Computed values

wurtzite AlN | r2SCAN+rVV10 (remark: doubtful: it includes the strain energy of another functional's geometry) | ΔEf: -1.74 eV atom⁻¹; vs experiment: formation enthalpy = -318.4 kJ/mol (wurtzite, 300 K)
Ag6CSe (P-6m2) | PET-MAD-S 1.6 (machine-learned potential) | ΔEf: 0.65 eV atom⁻¹
BaSrTi2O6 (I4mm) | DFT (PBEsol) | ΔEf: -3.20 eV atom⁻¹
NiPt2VSi2 (Pmc2_1) | revTPSS (remark: doubtful: it includes the strain energy of another functional's geometry) | ΔEf: -0.58 eV atom⁻¹
Ca2OsAgO6 (Fm-3m) | MACE-MPA-0 (machine-learned potential) | ΔEf: -1.57 eV atom⁻¹
HfAl2PbO6 (P4/mmm) | MACE-MPA-0 (machine-learned potential) | ΔEf: -2.62 eV atom⁻¹
10H-ZnS (P6_3mc) | DFT (PBE) | ΔEf: -0.92 eV atom⁻¹; vs experiment: ZnS (phase not stated): formation enthalpy = -1.0674 eV/atom (298.15 K)
defect chalcopyrite In2HgSe4 | PET-MAD-S 1.6+D3(BJ) (machine-learned potential) | ΔEf: -0.59 eV atom⁻¹